## reaction CH3N(CH2)CH2CH(CH3)O* → CH3NCH2CH(CH3)O* + CH2* on Al/Cu-terminated θ-CuAl2(101)
rev-vdW-DF2 results
d(C–N) at the transition state for the bond being cleaved: 2.21 Å
ν_imag of the transition state (magnitude, slab frozen): 292 cm-1
net adsorbate charge at the transition state from Bader analysis: -1.97 e
change in forward activation energy on including zero-point energy: -0.14 eV

## decomposition CH3C(C)NC(CH2)NC(CH2)CH2* → CH3C(C)NCCH2* + CH2C(CH2)N* on CuAl(001) in its η2 phase (Al/Cu-terminated, axes b < c < a)
rev-vdW-DF2 results
d(C–N) at the transition state for the bond being cleaved: 2.21 Å
ν_imag of the transition state (magnitude, slab frozen): 217 cm-1
net adsorbate charge at the transition state from Bader analysis: -3.63 e
change in forward activation energy on including zero-point energy: -0.12 eV